cubic SrMg<sub>5</sub> (F-43m) by hybrid DFT (HSE06) => density of electronic states g(E) within roughly 0.2 eV on either side of the Fermi level 0.581 states/eV per atom
tetragonal MgLa<sub>2</sub> (P4/mmm) by AM05 => computed E<sub>g</sub> 0.00 eV